Task: estimate the ωB97M-V/SMD//B3LYP-D4 with no outer waters result for aqueous-phase [BaCl(OH)(H2O)7] (distorted tricapped trigonal prismatic, singlet).
Answer: WBO(Ba–Cl) 0.08 and Wiberg bond index for Ba–O(aqua) 0.04

Q: What does rev-vdW-DF2//r2SCAN+rVV10 give for the reaction SiH3(g) + Cl* → SiH3Cl(g) (abstraction by a radical) at a surface Ge atom on Cl-covered Ge(001)-2×1 (2.56 nm² cell) (remark: r2SCAN+rVV10 missed its lab check on barriers; no saddle was found; the barrier from the intact adsorbed state is unknown)?
A: The energetic span of the reaction path, desorption included (largest rise from any state to a later one) is 0.30 eV.

Q: What does harmonic transition-state theory on RPBE//rev-vdW-DF2 give for the reaction HCl* + O* → OH* + Cl* on Si-terminated NbSi2(10-12) (remark: the surface itself rearranges)?
A: The common logarithm of the rate constant of the forward reaction in s⁻¹ per site, at 200 °C and unit coverages is 9.3, the common logarithm of the rate constant of the forward reaction in s⁻¹ per site, at 300 °C and unit coverages is 9.7, the common logarithm of the rate constant of the forward reaction in s⁻¹ per site, at 400 °C and unit coverages is 10.0 and the 300 °C reverse rate constant per site at unit coverages, log10(k/s⁻¹) is 4.5.

Task: estimate the scalar-relativistic PBE0 result for an isolated pair of neutral Ar and V atoms (lowest electronic state found, relative to the separate atoms) (remark: not checked against measurements).
Answer: two-body interaction energy at 0.2 Å separation 7984.2 eV, two-body interaction energy at 0.25 Å separation 5094.2 eV, two-body interaction energy at 0.3 Å separation 3347.2 eV, two-body interaction energy at 0.35 Å separation 2289.1 eV, two-body interaction energy at 0.4 Å separation 1615.1 eV and two-body interaction energy at 0.45 Å separation 1168.6 eV

Q: What does HSE06 give for the point defect C_Be in α-beryllia?
A: The nearest-neighbour C–O distance, charge state +2 is 1.41 Å, the C off-site displacement, q = +2 is 0.00 Å, the nearest-neighbour C–O distance, charge state 0 is 1.45 Å, the C off-site displacement, q = 0 is 0.88 Å, the nearest-neighbour C–O distance, charge state -2 is 1.26 Å and the C off-site displacement, q = -2 is 1.72 Å.

Task: estimate the RPBE//rev-vdW-DF2 result for CH2C(O)CHC(CH2)O* dissociation to CH2C(O)CHC(CH)O* + H* at the (111) surface of rhodium (remark: not checked against measurements).
Answer: ΔE_rxn (species adsorbed separately) 0.38 eV

Q: What does DD-RSH-CAM give for substitutional vanadium on the Hf site in baddeleyite-type hafnium dioxide (remark: this method missed its lab check)?
A: The q_max (stable charge states) is 1 e and the minimum stable charge state is -2 e.

Task: estimate the RPBE//r2SCAN+rVV10 result for the ligand transfer F* + Al(CH3)3 → CH3* + AlF(CH3)2, which hands CH3 to a top Zn atom (originally bonded to 4 F and 1 O) on F-terminated wurtzite ZnO(10-10) with 11.9 F/nm² (1.34 nm² cell) (remark: not checked against measurements; the surface is metastable, as it has a lower form).
Answer: pre-reaction adsorption energy, negative for a bound state 0.04 eV, reaction energy from the separated reactants to the separated products -0.36 eV, ΔE_rxn (separated reactants → adsorbed products, before desorption) -0.73 eV, desorption energy (E_des) of the gas-phase product 0.37 eV and reaction energy from the separated reactants to the separated products, in the surface's lowest form found -0.80 eV

Q: What does PBEsol give for TiO2 with a rutile-type crystal structure ((110) film at +2% biaxial strain, space group Ima2) (remark: not checked against measurements)?
A: The frequency of the lowest optical mode at Γ in the 24-atom cell without LO-TO splitting is 28 cm^-1 and the highest zone-centre optical phonon frequency in the 24-atom cell without LO-TO splitting is 784 cm^-1.

Q: What does PBEsol give for the band of the Si-C stretch of CH bonded to C and Si (mixed with the motion of the slab's own bonds; 2 modes per cell) at the reacting site after the step C2H2(g) → C2H2* (at the two atoms of one dimer (bare Si and bare Si)) on otherwise H-covered 3C-SiC(001)-2×1 (1.5 nm² cell) (remark: the product may have lower forms)?
A: The average interatomic distance in the bonds that stretch is 1.904 Å.

Q: What does r2SCAN+rVV10 give for a (001) slab in vacuum with 6 cation layers cleaved from bulk α-PbO2-type GeO2 (space group Pbcn) (indexed on a 4.3 × 5.3 × 4.8 Å cell, bare) (remark: not checked against measurements; the k-mesh can miss a band edge)?
A: The average ionization potential of the two surfaces is 7.92 eV, the χ (mean of both faces) is 5.12 eV and the calculated bandgap energy (counting any surface states) is 2.81 eV.

Task: estimate the RPBE//r2SCAN+rVV10 result for the reaction MoOF4 → MoF4* + O* on clean (110) surface of tungsten (1.13 nm² cell) (remark: not checked against measurements; a structure isn't fully relaxed).
Answer: ΔEr for forming the adsorbed products from the non-interacting reactants -2.83 eV

Q: What does HISS give for H interstitial in amorphous In-Ga-Zn-O (In:Ga:Zn = 3:1:1) (168-atom sample no. 1, Fermi level at the conduction band minimum, against ½H2) (remark: a learned potential made the glass; the activation energy is too high, to judge by measurements; the highest saddle's energy is only estimated)?
A: The combined formation (lowest) and long-range migration energy, E_f + Eb, in the +1 charge state is 0.34 eV.

Q: What does r2SCAN give for an In atom (bonded to 5 O; 3.99 Å from the defect) at interstitial H (charge +1; as a hydroxyl; nearest metals Zn at 2.5 Å, In at 2.5 Å, Ga at 2.6 Å, Zn at 2.7 Å and Zn at 3.0 Å) in amorphous multicomponent oxide with In, Ga and Zn cations in a mole ratio of 5:1:6 (remark: not checked against measurements; a learned potential made the glass; includes a lasting rearrangement of the glass; without the cell's charged background, about 0.2 eV higher per unit of positive charge; with the core hole its sign may differ)?
A: The initial-state indium 1s core-electron binding energy minus its mean value in the film without defects is 0.12 eV and the In 1s binding energy shift without final-state effects, relative to the same atom in the absence of the defect is 0.12 eV.

Task: estimate the CCSD(T)//ωB97X-D3(BJ) result for the gas-phase dissociation AlH2(OMe) → AlH2 + OCH3 (remark: not checked against measurements).
Answer: bond cleavage energy at 0 K 5.02 eV

Task: estimate the r2SCAN on r2SCAN+rVV10 geometries result for a freestanding (11-20)-oriented α-Ga2O3 (corundum structure, R-3c) film 2 cation layers thick (indexed on a 5.0 × 5.0 × 13.4 Å cell, bare) (remark: not checked against measurements; it may have no barrier to the lower form; only metastable).
Answer: surface energy (mean of both faces) 1.63 J/m², energy relative to the bulk β (C2/m) phase 1013.1 meV per cation and absolute difference in E_vac between the top and bottom surfaces 0.00 eV